Compound  Space group  Theory  Bulk modulus [GPa]
rhombohedral AlScYLaO6  R3, no. 146  DFT (PBEsol)  168
tetragonal Ag2Co4TaTi  P-4m2, no. 115  MACE-MPA-0 (machine-learned potential)  173
tetragonal InBa5  P4/mmm, no. 123  PET-OMat-S (machine-learned potential)  10
tetragonal Al10Cu2NbTaTi2  I4/mmm, no. 139  DFT (PBEsol)  121
ScNi  Pm-3m  DFT (PBEsol)  119
monoclinic PdIrCoY4  P2/m, no. 10  DFT (PBEsol)  92
tetragonal TlNi5P  P4/mmm, no. 123  DFT (PBEsol)  189
tetragonal CoRhZr4  I422, no. 97  PET-OMat-S (machine-learned potential)  112
monoclinic RhSr3C3P2N  Pm, no. 6  SevenNet-l3i5 (machine-learned potential)  32
orthorhombic PdRh2La2Ge3  Amm2, no. 38  PET-MAD-S 1.6 (machine-learned potential)  100
tetragonal Zn3NiTi8  P4/mmm, no. 123  DFT (PBEsol)  130
monoclinic NbCrN2  Cm, no. 8  MACE-MPA-0 (machine-learned potential)  255
Ga2In4As3Sb3  P3m1  DFT (PBEsol)  50
TiRu6Si5  Cmmm  DFT (PBEsol)  272
hexagonal VNb2C  P63/mmc, no. 194  SevenNet-l3i5 (machine-learned potential)  173
tetragonal Ga2CuFe  P4/mmm, no. 123  SevenNet-0 (machine-learned potential)  114